r²SCAN gives intermetallic FeIn3 (P4_2/mnm) (fixed RuIn3 cell) a stiffness matrix element C13 of 40.28 GPa, a stiffness matrix element C33 of 67.43 GPa, a stiffness matrix element C44 of 33.44 GPa, a maximum site-projected spin moment of 2.479 Bohr magnetons, a Hill-averaged Poisson ratio of 0.275 and an aggregate compressional wave velocity VP of 3.296 km/s. PBEsol gives KZrS2 (R-3m) a stiffness matrix element C13 of 37.19 GPa, a stiffness matrix element C33 of 108.3 GPa, a stiffness matrix element C44 of 42.05 GPa, a Hill-averaged Poisson ratio of 0.243, an aggregate compressional wave velocity VP of 5.520 km/s and a transverse acoustic velocity vT in polycrystalline form of 3.217 km/s. rVV10 gives RuI3 (P-31m) a stiffness matrix element C13 of 9.10 GPa, a stiffness matrix element C33 of 27.35 GPa, a stiffness matrix element C44 of 4.79 GPa, a maximum site-projected spin moment of 0.511 Bohr magnetons and a Hill-averaged Poisson ratio of 0.307. r²SCAN predicts that intermetallic NbMoGa6 (P4/mmm) has a stiffness matrix element C13 of 67.37 GPa, a stiffness matrix element C33 of 269.4 GPa, a stiffness matrix element C44 of 83.77 GPa, a maximum site-projected spin moment of 0.801 Bohr magnetons, a Hill-averaged Poisson ratio of 0.251 and an aggregate compressional wave velocity VP of 5.526 km/s.